Calculated properties

gas-phase ligand-exchange TS for NbCl5 + SiH2I2 → NbCl4I + SiH2ClI, singlet reaction channel; ωB97X-D3(BJ); distance between the Nb and Cl atoms of the bond being broken 2.58 Å; MBO of the breaking Nb–Cl bond 0.57; distance between the Si and I atoms of the bond being broken 2.71 Å; MBO of the breaking Si–I bond 0.64; Nb···I separation in the nascent bond 2.81 Å; BO_Mayer(Nb–I) of the forming bond 0.79
ligand redistribution NbF5(g) + TiCl4(g) → NbClF4(g) + TiCl3F(g); ωB97X-D3(BJ); d(Nb–Cl) of the new bond in the first product 2.25 Å; MBO of the newly formed Nb–Cl bond in product 1 1.12; Hirshfeld charge of Nb in the first product 1.06 e; distance between the newly bonded Ti and F atoms in the second product 1.73 Å; Mayer bond order (MBO) of the newly formed Ti–F bond in the second product 1.03; Hirshfeld charge on Ti in the second product 0.52 e